Calculated properties

When HfO$_{2}$:Mg,W (3.12 and 3.12 cat%, respectively) in the monoclinic P21/c phase (stress-free, one quasi-random Hf30MgWO64 cell) is calculated with PBEsol (remark: not checked against measurements), the shortest axis of the pseudocubic unit cell is 5.090 Å, the intermediate pseudocubic lattice parameter is 5.165 Å and the longest pseudocubic lattice constant is 5.265 Å.
We ran r2SCAN+rVV10 on Hf$_{0.5}$Zr$_{0.5}$O$_{2}$:Sr,Nb (6.25 and 12.5 cat%, respectively) in the monoclinic P21/c phase (stress-free, one quasi-random Hf13Zr13Nb4Sr2O64 cell) (remark: not checked against measurements) and found that its bulk modulus K (VRH) is 167 GPa and its Hill-averaged shear modulus is 91 GPa.